Task: estimate the PBEsol result for the oP10-iron tetraboride(010) surface (t<sub>film</sub> = 10.5 Å) (remark: doubtful).
Answer: nearest-neighbor distance averaged over all atoms 1.740 Å, slab thickness between the outermost nuclei 9.943 Å and shortest interatomic distance 1.631 Å

Task: estimate the PBEsol result for the (010) surface of MgIn2Sb (Cm) (6.2 Å film).
Answer: N(E) within ~0.2 eV of E<sub>F</sub> 0.358 states/eV per atom